tetragonal (P42/nmc) ZrO2 with Gd on 12.5% of the cation sites and compensating vacancies on 3.12% of the O sites, clamped to the polar phase's (111) plane at -2% biaxial strain, in its own lowest orientation, one quasi-random Zr28Gd4O62 cell
functional: r2SCAN+rVV10
remark: this method missed its lab check; the tetragonal cell is distorted, and is tetragonal only on average
average clamped static dielectric constant: 34.9
static ε<sub>zz</sub> at fixed strain, z along the film normal and the fourfold axis at about 55° to z: 40.6
lowest eigenvalue of the clamped static dielectric tensor: 25.9
intermediate principal static dielectric constant at constant strain: 35.7
maximum principal value of the clamped static dielectric tensor (constant strain): 43.1

4H-SiC in P6<sub>3</sub>mc, substitutional Pd on the Si site, Si(h) site, total magnetization 0 μ_B (q = +2) and 1 μ_B (q = +1)
functional: r²SCAN
remark: this method missed its lab check
trap level E<sub>t</sub> − E<sub>v</sub> (+/2+): 0.14 eV
trap depth E<sub>c</sub> − E<sub>t</sub> (+/2+): 2.47 eV